Computed values

crystal & symmetry & system & functional & remark & result \\
\hline
Nb2TiMo & Fm-3m & - & SevenNet-0 (machine-learned potential) & - & lowest zone-center optical phonon frequency (negative if imaginary) 57.68 1/cm \\
tetragonal Cu$_{4}$Ti$_{3}$ & #139 & - & HSE06 & - & computed energy band gap 0.00 eV \\
BaSrMg4In2Ga2 & Amm2 & - & PBEsol & - & computed energy band gap 0.00 eV \\
trigonal Ca$_{2}$SrBaO$_{2}$Se$_{2}$ & #156 & - & HSE06 & - & computed energy band gap 3.63 eV \\
hexagonal RhB & - & - & HSE06 & - & DOS within ~0.2 eV of E$_{F}$ 0.094 states/eV per atom \\
rhombohedral SrLi$_{4}$Sb$_{2}$ & #166 & - & LDA & - & computed energy band gap 0.62 eV \\
monoclinic ordered Cs$_{0.5}$Rb$_{0.5}$Br$_{2}$ & #12 & - & r2SCAN & doubtful & electron band mass 1.11 m₀ \\
rhombohedral ordered AlAs$_{0.4}$P$_{0.6}$ & #160 & - & HSE06 & - & average volume per atom 21.5 Å3/atom \\
trigonal AlYSi$_{2}$ & #164 & - & HSE06 & doubtful: it includes the strain energy of another functional's geometry & formation energy per atom -0.50 eV atom⁻¹ \\
trigonal Zn$_{2}$SrP$_{2}$ & #164 & at 6 GPa & PBEsol+D3(BJ) & - & electron band mass 0.33 m₀ \\
hexagonal InY$_{2}$ & #194 & +2.4% uniaxial strain along [1-100] & PET-OMat-S (machine-learned potential) & - & energy relative to the unstrained structure 2.379 meV per atom; uniaxial tensile stress (negative in compression) 1.064 GPa \\
orthorhombic B$_{5}$N$_{2}$As$_{3}$ & #44 & - & HSE06 & - & computed smallest valence-to-conduction band gap at the same k-point 0.816 eV \\
tetragonal InLi$_{2}$CaS$_{4}$ & #121 & on the lattice of CaAg2InS4 & HSEsol & - & computed energy band gap 0.00 eV \\
monoclinic Cu$_{2}$BeBrCl$_{3}$ & #8 & -0.8% biaxial strain in the (010) plane & RS-DDH & - & computed energy band gap 4.89 eV \\
hexagonal Al$_{2}$Pt$_{4}$HfY & #187 & - & v2-sregTM & - & DOS within ~0.2 eV of E$_{F}$ 0.541 states/eV per atom \\
HfNbO4 & I41md & - & PET-OMat-S (machine-learned potential) & - & average volume per atom 12.6 Å3/atom \\